First-principles data

MoNi12In3 (P4/mmm) by r2SCAN => shortest Mo–Ni bond length 2.50 Å, first-neighbor distance r(Ni–Ni) 2.50 Å, shortest Ni–In bond length 2.59 Å
La<sub>3</sub>NiAl (P4<sub>2</sub>/mnm, No. 136) by r2SCAN => plasma frequency 2.28 eV, root mean square (RMS) electron velocity on the Fermi surface 2.57 ×10⁵ m/s, figure of merit ρ<sub>0λ</sub> 26.2 ×10⁻¹⁶ Ω m², smallest intraband plasma frequency 2.08 eV, largest principal plasma frequency 2.38 eV, resistivity–mean free path product along the best axis 24.4 ×10⁻¹⁶ Ω m²
InGa<sub>2</sub>MoO<sub>6</sub> (C2/c, No. 15) by r²SCAN+U => G 63.1 GPa, modulus of elasticity 168 GPa, Poisson ratio 0.34, theoretical density 6.10 g/cm3, bulk modulus under hydrostatic loading 170 GPa, elastic anisotropy index Aᵁ 0.23
LiBa<sub>4</sub>Mo<sub>2</sub>N<sub>7</sub> (P2/c, No. 13) by r2SCAN => shortest Mo–N bond length 1.82 Å, shortest Li–N bond length 1.96 Å, shortest Ba–N bond length 2.70 Å
ScMgCu<sub>2</sub> (Fm-3m, No. 225) by r2SCAN => electronic DOS at the Fermi energy 0.58 per eV per atom
C<sub>7</sub>H<sub>13</sub>Cl<sub>2</sub>Mo<sub>2</sub>NO<sub>6</sub> (P-1, No. 2) by r²SCAN+rVV10 => avg. Bader vol. (N) 13.2 Å3, avg. Bader vol. (H) 5.6 Å3, avg. Bader vol. (Mo) 10.1 Å3, avg. Bader vol. (C) 10.3 Å3, avg. Bader vol. (O) 14.6 Å3, avg. Bader vol. (Cl) 31.0 Å3
CoZn<sub>3</sub> (I4/mmm, No. 139) by r2SCAN => electronic DOS at the Fermi energy 0.14 per eV per atom
M6C-type W<sub>3</sub>Fe<sub>3</sub>C by r2SCAN => number of electrons in occupied 5d states per W atom 5.0, occupied W 5d band centre relative to E<sub>F</sub> -3.27 eV, number of electrons in occupied 3d states per Fe atom 6.7, occupied Fe 3d band centre relative to E<sub>F</sub> -2.87 eV, number of electrons in occupied 2p states per C atom 3.3, occupied C 2p band centre relative to E<sub>F</sub> -5.71 eV